First-principles data

compound	space group	theory	remark	energy relative to the composition-weighted average of MgSiN2 and MgGeN2 in their Pna21 forms [meV atom⁻¹]
Mg2SiGeN4	Pc	LDA	doubtful: it includes the strain energy of another functional's geometry	1.838